CHCNH adsorbed on Co/Si-terminated CoSi2(110) by rev-vdW-DF2 -> shortest C-Si distance (adsorbate C, surface Si) 1.91 Å, shortest C-Co distance (adsorbate C, surface Co) 1.86 Å, shortest N-Si distance (adsorbate N, surface Si) 1.85 Å, carbon–hydrogen bond length in the adsorbate 1.10 Å, adsorbate C–C bond length 1.37 Å, carbon–nitrogen bond length in the adsorbate 1.31 Å
monoclinic hafnium oxide [P2$_1$/c, monoclinic], W$_{\mathrm{Hf}}$-C$_{\mathrm{O}}$ pair, charge -2, spin 1, on the O site with 4 Hf at a mean 2.20 Å, about C1 symmetry, nucleus: Hf with 7 O at 2.02 to 2.31 Å, 3.29 Å from the atom with the most spin by HSE (remark: hardly checked against measurements for such a metal; the isotropic part lacks core polarization) -> smallest-magnitude principal value of the ¹⁷⁷Hf hyperfine tensor 6.77 MHz, ¹⁷⁷Hf principal hyperfine coupling constant (middle by magnitude) 6.91 MHz, ¹⁷⁷Hf principal hyperfine coupling constant (largest in magnitude) 7.35 MHz
ZnF$_2$(110) facet, reaction Zn* + 2 F* + 2 CF3COOH(g) → Zn vacancy + Zn(CF3COO)2(g) + 2 HF(g) at a top Zn atom (originally bonded to 5 F), 1.65 nm² surface cell by HSE06-D3(BJ)//r2SCAN+rVV10 (remark: r2SCAN+rVV10 missed its lab check on which materials etch) -> net reaction energy per atom removed 3.11 eV
fluorinated monoclinic ZrO2(001), with 7.5 bridging F per nm², etch step HBr(g) → Br (on 1 Zr) + H (on 1 O) (HBr splitting its H-Br bond, starting over Zr and O), 1.07 nm² surface cell by r2SCAN+rVV10 -> highest occupied orbital energy of the initial slab on the absolute vacuum scale -8.13 eV, LUMO level of the slab before the etch step (E$_{vac}$ = 0) -3.71 eV, μ$_⊥$(products adsorbed) − μ$_⊥$(initial surface) per cell, positive toward the vacuum -0.20 e Å